Computed values

- alpha-quartz silicon dioxide, migration of the H interstitial, path: the lowest for long-range travel along one line, charge +1: DFT-PBEsol (remark: not checked against measurements) barrier height for migration 0.28 eV, migration volume ΔV_m = ∂E_m/∂P 2.9 Å^3, slope of migration energy vs. tensile biaxial strain in the (001) plane -11 meV/%, min. dE_m/dε over orientations (uniaxial stress ∥ [100], tensile ε > 0) -48 meV/%, (∂E_m/∂ε)_max over orientations, uniaxial stress along [100], tension positive 19 meV/%
- diffusion of an interstitial Al atom along the Σ5[001](210) symmetric tilt GB in RuAl (CsCl structure): RPBE (remark: not checked against measurements) diffusion barrier along [001] 1.21 eV, diffusion barrier along [1-20] 2.77 eV
- tantalum disilicide (space group P6_222, #180), migration of the Zn interstitial: optB86b-vdW on r2SCAN geometries (remark: not checked against measurements) diffusion barrier along [100] 0.77 eV, migration barrier in all three dimensions 1.45 eV, transition-state solution energy of Zn, highest saddle, vs. elemental bulk Zn 4.63 eV
- Ti3SiC2 (space group P63/mmc), Al migration by the vacancy mechanism, on Si's site, paired with a vacancy of Si: HSE06 on r2SCAN geometries (remark: not checked against measurements; a hybrid on so coarse a k-mesh is unreliable in a metal; activation energies built on it missed their lab check) E_m in the (001) plane 1.06 eV, maximum saddle-point energy of the dopant-moving jumps, with the lowest dopant–vacancy pair as zero 1.06 eV